Co2FeIn (P4/mmm); DFT-PBE; ρ: 8.925 g cm⁻³; average distance from each atom to its closest neighbor: 2.539 Å; unit-cell edge length a: 2.970 Å; unit-cell edge length c: 6.085 Å; average distance from the In site to its 8 nearest neighbors: 2.717 Å
Li3Pb (Fm-3m); DFT-PBEsol; ρ: 5.234 g cm⁻³; average distance from each atom to its closest neighbor: 2.864 Å; unit-cell edge length a: 6.614 Å; average distance from the Pb site to its 8 nearest neighbors: 2.864 Å; vs experimental value: density = 5.06 g/cm³ (β-Li3Bi type, X-ray density, X-ray diffraction), a = 6.687 Å (β-Li3Bi type, X-ray diffraction)
HgFe2S4 (Fd-3m); DFT-PBEsol; ρ: 6.217 g cm⁻³; average distance from each atom to its closest neighbor: 2.295 Å; unit-cell edge length a: 9.800 Å; average distance from the Fe site to its 6 nearest neighbors: 2.265 Å
Eu2STe (P4/mmm); DFT-PBE; ρ: 6.338 g cm⁻³; average distance from each atom to its closest neighbor: 3.118 Å; unit-cell edge length a: 4.409 Å; unit-cell edge length c: 6.249 Å; average distance from the Eu site to its 6 nearest neighbors: 3.120 Å
LiAg (Cmcm); DFT-r2SCAN; ρ: 5.752 g cm⁻³; unit-cell edge length a: 2.787 Å; b: 10.36 Å; average distance from the Li site to its 7 nearest neighbors: 2.790 Å; vs experimental value: LiAg (CsCl type, Pm-3m): density = 5.99 g/cm³
InGa5As6 (Cm); DFT-PBE; ρ: 5.081 g cm⁻³; average distance from each atom to its closest neighbor: 2.508 Å; unit-cell edge length a: 7.148 Å; b: 12.38 Å; unit-cell edge length c: 7.149 Å; lattice parameter β (conventional cell): 109.5 degrees
NaCl-type RbI; DFT-PBE; ρ: 3.354 g cm⁻³; average distance from each atom to its closest neighbor: 3.746 Å; unit-cell edge length a: 7.492 Å; average distance from the I site to its 6 nearest neighbors: 3.746 Å; vs experimental value: density = 3.55 g/cm³ (NaCl type), a = 7.32 Å (rocksalt)
TlVP2Br2 (P-6m2); PBE+D3(BJ); ρ: 5.732 g cm⁻³; average distance from each atom to its closest neighbor: 2.666 Å; unit-cell edge length a: 3.698 Å; unit-cell edge length c: 11.67 Å; average distance from the Tl site to its 6 nearest neighbors: 3.032 Å
TiPdAgAl (F-43m); DFT-PBEsol; ρ: 7.849 g cm⁻³; average distance from each atom to its closest neighbor: 2.708 Å; unit-cell edge length a: 6.255 Å; average distance from the Al site to its 8 nearest neighbors: 2.708 Å
Hf6TaC7 (R-3m); DFT-PBE; ρ: 12.85 g cm⁻³; average distance from each atom to its closest neighbor: 2.297 Å; unit-cell edge length a: 3.266 Å; unit-cell edge length c: 56.05 Å; average distance from the Ta site to its 6 nearest neighbors: 2.266 Å
Fe5Co4Pt (P4/mmm); DFT-PBEsol; ρ: 10.28 g cm⁻³; average distance from each atom to its closest neighbor: 2.440 Å; unit-cell edge length a: 2.754 Å; unit-cell edge length c: 15.12 Å; average distance from the Pt site to its 8 nearest neighbors: 2.655 Å
zinc-blende HfC (F-43m); DFT-PBEsol; ρ: 10.06 g cm⁻³; average distance from each atom to its closest neighbor: 2.169 Å; unit-cell edge length a: 5.010 Å; average distance from the Hf site to its 4 nearest neighbors: 2.169 Å; vs experimental value: HfC (face-centred cubic, Fm-3m): density = 12.7 g/cm³ (theoretical density)
Sn2CS (P63/mmc); DFT-r2SCAN; ρ: 6.462 g cm⁻³; average distance from each atom to its closest neighbor: 2.548 Å; unit-cell edge length a: 3.608 Å; unit-cell edge length c: 12.83 Å; average distance from the Sn site to its 3 nearest neighbors: 2.456 Å
ordered InCl0.75Br0.25 (P4/mmm); DFT-PBEsol; ρ: 5.022 g cm⁻³; average distance from each atom to its closest neighbor: 3.248 Å; unit-cell edge length a: 3.768 Å; unit-cell edge length c: 15.03 Å; average In-site bond length (first coordination sphere): 3.406 Å
ordered Na0.5Li0.5LaHf2O6 (P1); DFT-PBEsol; ρ: 7.828 g cm⁻³; average distance from each atom to its closest neighbor: 2.109 Å; unit-cell edge length a: 5.610 Å; b: 5.707 Å; unit-cell edge length c: 8.042 Å; average distance from the Hf site to its 6 nearest neighbors: 2.072 Å
Fe4Co (I4/mmm); DFT-PBE; ρ: 8.112 g cm⁻³; average distance from each atom to its closest neighbor: 2.450 Å; unit-cell edge length a: 2.450 Å; unit-cell edge length c: 19.26 Å; average distance from the Co site to its 12 nearest neighbors: 2.507 Å